Calculated properties

[DFT-PBE] Co1 Mo2 Ni1 Si8 (P2/m), pressure: 12 GPa: lattice constant a = 6.244 Å, lattice constant b = 3.590 Å, lattice constant c = 7.544 Å, density = 5.460 g/cm³, mean distance to the nearest neighbour = 2.289 Å, shortest distance from Mo to its first shell of neighbours = 2.489 Å